Computed values

Zr₁₀AlCd₆Sn (No. 162) was studied in SevenNet-l3i5 (machine-learned potential), where its elastic stiffness c11 equals 120.1 GPa, its elastic stiffness c12 equals 97.85 GPa, its elastic stiffness c13 equals 62.62 GPa, its elastic stiffness c33 equals 160.8 GPa and its elastic stiffness c44 equals -3.45 GPa. Within PET-OMat-S+D3(BJ) (machine-learned potential), TiO2 (P42/nmc) (remark: doubtful: the cell is unstable against strain in DFT) is found to have an elastic stiffness c11 of 282.7 GPa, an elastic stiffness c12 of 309.6 GPa, an elastic stiffness c13 of 68.23 GPa, an elastic stiffness c33 of 175.8 GPa and an elastic stiffness c44 of -129.2 GPa. Within SevenNet-l3i5 (machine-learned potential), LaN (Fm-3m) (on the lattice of TmN) is found to have an elastic stiffness c11 of 460.6 GPa, an elastic stiffness c12 of 104.5 GPa and an elastic stiffness c44 of -10.45 GPa. Ni (Fm-3m) was studied in LDA, where its elastic stiffness c11 equals 353.4 GPa, its elastic stiffness c12 equals 212.1 GPa, its elastic stiffness c44 equals 156.8 GPa, its Voigt-Reuss-Hill Poisson ratio ν_VRH equals 0.308, its longitudinal acoustic velocity (polycrystalline average) equals 6.520 km/s and its aggregate shear-wave velocity V_S equals 3.432 km/s. Experimentally, it has a C11 of 250 GPa (298 K), a C12 of 147.3 GPa (fcc), a C44 of 124.7 GPa (cubic, single crystal, 298 K), a Poisson's ratio of 0.312 (293 K, unmagnetised, soft), a longitudinal speed of sound of 5.6 km/s (isotropic) and a transverse speed of sound of 2.989 km/s (polycrystal, ultrasonic). Mo (Fm-3m) was studied in PBEsol (remark: doubtful: the cell is unstable against strain in DFT), where its elastic stiffness c11 equals 128.3 GPa, its elastic stiffness c12 equals 317.8 GPa and its elastic stiffness c44 equals 0.34 GPa. LaLuO₃ (No. 156) was studied in PBE, where its elastic stiffness c11 equals 204.7 GPa, its elastic stiffness c12 equals 137.8 GPa, its elastic stiffness c13 equals 75.23 GPa, its elastic stiffness c33 equals 138.0 GPa and its elastic stiffness c44 equals 61.95 GPa. Within MACE-MPA-0 (machine-learned potential), MgCrO₂ (No. 123) (remark: not the ground state) is found to have an elastic stiffness c11 of 354.6 GPa, an elastic stiffness c12 of 175.8 GPa, an elastic stiffness c13 of -35.93 GPa, an elastic stiffness c33 of 211.9 GPa and an elastic stiffness c44 of -20.66 GPa. Within PBE, PbZnTe₂ (No. 115) (remark: doubtful: the cell is unstable against strain in DFT) is found to have an elastic stiffness c11 of 42.22 GPa, an elastic stiffness c12 of 19.09 GPa, an elastic stiffness c13 of 29.77 GPa, an elastic stiffness c33 of 55.58 GPa and an elastic stiffness c44 of -16.14 GPa. ZrSiO₄ (No. 216) (constrained to the GeSiO₄ lattice) was studied in MACE-MPA-0+D3(BJ) (machine-learned potential), where its elastic stiffness c11 equals 196.2 GPa, its elastic stiffness c12 equals 247.0 GPa and its elastic stiffness c44 equals -128.4 GPa. InN (No. 225) (constrained to the PrN lattice) was studied in MACE-MPA-0 (machine-learned potential), where its elastic stiffness c11 equals -38.26 GPa, its elastic stiffness c12 equals 18.79 GPa and its elastic stiffness c44 equals 66.44 GPa. MgIn2HfO6 (P-6m2) was studied in MACE-MPA-0 (machine-learned potential), where its elastic stiffness c11 equals 177.4 GPa, its elastic stiffness c12 equals 182.8 GPa, its elastic stiffness c13 equals 91.50 GPa, its elastic stiffness c33 equals 192.2 GPa and its elastic stiffness c44 equals 50.76 GPa. Within PET-MAD-S 1.6 (machine-learned potential), W3AgS3 (P63/m) is found to have an elastic stiffness c11 of 75.91 GPa, an elastic stiffness c12 of 36.76 GPa, an elastic stiffness c13 of 30.73 GPa, an elastic stiffness c33 of 298.3 GPa and an elastic stiffness c44 of -13.25 GPa. Within SevenNet-l3i5 (machine-learned potential), CaBa₃O₈ (No. 148) is found to have an elastic stiffness c11 of 73.94 GPa, an elastic stiffness c12 of 78.08 GPa, an elastic stiffness c13 of 45.94 GPa, an elastic stiffness c33 of 90.52 GPa and an elastic stiffness c44 of -20.89 GPa. Within CHGNet 0.3.0 (machine-learned potential), beta-Ti (remark: doubtful: the cell is unstable against strain in DFT) is found to have an elastic stiffness c11 of 65.72 GPa, an elastic stiffness c12 of 73.64 GPa and an elastic stiffness c44 of 16.14 GPa. Within SevenNet-l3i5 (machine-learned potential), AuBiO₂ (No. 99) (remark: doubtful: it relaxed to a cell whose proportions differ from the given one's by over 8%) is found to have an elastic stiffness c11 of 41.06 GPa, an elastic stiffness c12 of 41.38 GPa, an elastic stiffness c13 of -0.71 GPa, an elastic stiffness c33 of 43.90 GPa and an elastic stiffness c44 of -8.09 GPa. Within PBEsol, VGa₂ (No. 181) (remark: doubtful: the cell is unstable against strain in DFT) is found to have an elastic stiffness c11 of 198.1 GPa, an elastic stiffness c12 of 80.55 GPa, an elastic stiffness c13 of 78.70 GPa, an elastic stiffness c33 of 302.2 GPa and an elastic stiffness c44 of -55.77 GPa.